First-principles data

## α-cristobalite SiO2(101) with 4.9 single silanols per nm², C atom (in C8H24N4O3Ta; bonded to 2 H, N and O) of the adsorbed product of the step O-Ta(NMe2)4* + O3 → O-Ta(NMe2)3(NMeCH2-OOOH)* (earlier: Ta(NMe2)5 binds at O-H and loses NMe2 as HNMe2), coverage 0.61 per nm²
PBEsol ΔSCF on r2SCAN+rVV10 geometries results
remark: its lab check passed, but had no case like this; the product may have lower forms
C 1s binding energy (referenced to the vacuum level of the adsorbate-free surface, calibrated to one measured line): 292.13 eV